Calculated properties

Formula; Symmetry; Case; Theory; Result
Hf₂Cu₃Ga; R3̄m, no. 166; -; PBEsol; "elastic stiffness c13 98.45 GPa; elastic stiffness c33 243.8 GPa; elastic stiffness c44 63.58 GPa; largest on-site spin moment 0.444 μ_B; Poisson's ratio ν_H in the Hill approximation 0.298; polycrystalline longitudinal elastic wave velocity v_l 4.533 km s⁻¹"
ZrCo₂P₂; P3̄m1, no. 164; 1.5 GPa; r2SCAN+rVV10; volume per atom 13.7 Å³ per atom